We ran r²SCAN+rVV10 on MoO6W in #4 and found that its formation enthalpy is -2.21 eV per atom.
We ran r²SCAN on F4Zr in #14 and found that its formation enthalpy is -4.04 eV per atom. Measurements on F4Zr (C2/c) find a formation enthalpy of -1911 kJ/mol, or -3.961 eV/atom (298 K, fluorine bomb calorimetry).
When CeThN2 in R-3m is calculated with GGA-PBE, the formation enthalpy is -1.51 eV per atom.
When Y2RuAl in Fm-3m is calculated with r²SCAN, the formation enthalpy is -0.37 eV per atom.
When InO4Sb in #13 is calculated with r²SCAN+rVV10, the formation enthalpy is -1.78 eV per atom.
When AsO5Sb in #19 is calculated with r²SCAN+rVV10, the formation enthalpy is -1.43 eV per atom.
When IrLaSb in #62 is calculated with r²SCAN+rVV10, the formation enthalpy is -0.99 eV per atom.
When NiPuSi3 in #10 is calculated with r²SCAN, the formation enthalpy is -0.59 eV per atom.